Calculated properties

r2SCAN+rVV10 gives a short-circuited metal-insulator-metal stack of Ru(0001), tetragonal P42/nmc Hf0.5Zr0.5O2(100) and Ru(0001) (8 cation planes thick, ordered alloy, clamped to the polar phase's lattice, pseudocubic indices, fourfold axis in the plane along the polar phase's long axis, hcp Ru strained to fit the film, abrupt single-domain model) (remark: the same calculation in HSE06 missed its lab check; the electrode is strained by up to 5.9%) an electron barrier (mean of both interfaces) of 1.89 eV and a hole barrier (mean of both interfaces) of 2.96 eV.
harmonic transition-state theory on r2SCAN+rVV10//rev-vdW-DF2 gives the reaction CH2NH2* → CH2* + NH2* on Al-terminated NiAl(100) (remark: the same calculation in rev-vdW-DF2 missed its lab check on barriers) a log10 of the forward rate constant in s⁻¹ (200 °C) of 0.2, a log10 of the forward rate constant in s⁻¹ (300 °C) of 2.6, a log10 of the forward rate constant in s⁻¹ (400 °C) of 4.4 and a log10 of the backward rate constant in s⁻¹ (300 °C, per site at unit coverages) of -9.2.
r2SCAN predicts that a free-standing (110) slab, 0.64 nm thick, of OsAl (Pm-3m) (3-layer slab) has a density of states at the Fermi level of 1.01 states/(eV atom).
LAK on r2SCAN geometries predicts that an In atom (neighbours O at 2.09, 2.11, 2.16, 2.20 and 2.21 Å; nearest metal In at 3.03 Å; 6.34 Å from the defect) at an O vacancy with one H 3.1 Å away (charge 0; as H on metal; the missing O was bonded to 2 Ga and 1 Zn; the metals nearest to the vacant site are In at 1.9 Å, Zn at 2.2 Å, Ga at 2.7 Å, In at 3.0 Å and Ga at 3.1 Å) in amorphous In-Ga-Zn oxide (In:Ga:Zn = 1:1:2) (remark: a learned potential made the glass; it may ionize in a larger cell; this form is never the stable one in HSE06) has a net s spin on the atom (in its PAW sphere) of 0.002 electrons, a net p spin on the atom (in its PAW sphere) of 0.000 electrons and a net d spin on the atom (in its PAW sphere) of 0.000 electrons.